compound, space group, theory, calculated bandgap energy [eV], lab value
tetragonal cadmium sulfide CdS, "P4₂/mnm, no. 136", GW (G₀W₀@HSE06), 2.62, CdS (phase not stated): band gap = 2.5 eV (macroscopic crystal)